DFT results

Q: What does PBEsol give for ZrFe₄Si₂ (P4₂/mnm)?
A: The S-wave velocity of the polycrystalline material is 3.806 km/s and the elastic Debye temperature θ_D is 548.8 K.

Task: estimate the HSE06 result for Y₆CoCu₅ (Immm).
Answer: calculated electronic band gap 0.00 eV